Simulation summary

Calculations on Al3PtNi2 in P3m1 ((10-10) biaxial strain, ε = +1%) with PET-MAD-S 1.6 (machine-learned potential) yield a volume per atom of 13.6 Å³ per atom.

With DFT-HSE06, we obtain for IrTiLiSi in F-43m an a of 5.931 Å, a crystal density of 8.761 g/cm³ and an avg. NN distance rNN of 2.568 Å.

With r2SCAN+SOC, we obtain for Ti2NbSi2C5 in P3m1 a D(E) averaged from about 0.2 eV below to about 0.2 eV above EF of 0.380 states/eV per atom.

With PET-MAD-S 1.6 (machine-learned potential), we obtain for KSn2As2 in R-3m a bulk modulus K of 37 GPa.

Calculations on AlMn in P4/mmm (↑↑↓ spin order) with DFT-HSE06 (remark: doubtful) yield an energy difference ΔE with respect to the FM-initialised solution of 21.97 meV per Mn atom.

Calculations on Fe6CSi2 in P-62m (magnetic ordering: ferromagnetic) with DFT-HSE06 yield a volume per atom of 10.9 Å³ per atom.

With WC, we obtain for Cr2TeO6 in P42/mnm (spins ferromagnetic) (remark: doubtful: the gap is so narrow that the bands may be crossed or inverted) a theoretical electronic band gap of 0.14 eV.

Calculations on Ir2Ta3Zr3 in Pmm2 with DFT-r2SCAN yield a volume per atom of 18.2 Å³ per atom.

Calculations on Pd2Mo3 in I4/mmm with DFT-r2SCAN yield a D(E) averaged from about 0.2 eV below to about 0.2 eV above EF of 0.839 states/eV per atom.

With SevenNet-0 (machine-learned potential), we obtain for AlMnBi2O6 in P4/mmm a min. optical phonon freq. at Γ (imag. as negative) of -254.4 cm⁻¹.

Calculations on LiIBr2 in P63/mmc with DFT-r2SCAN yield a heat of formation of -1.02 eV atom⁻¹.

Calculations on Nb2Co2In in P4/mbm (-1.5% uniaxial strain along [100]) with SevenNet-0 (machine-learned potential) yield a strain energy of 1.247 meV per atom and a uniaxial tensile stress (negative in compression) of -1.735 GPa.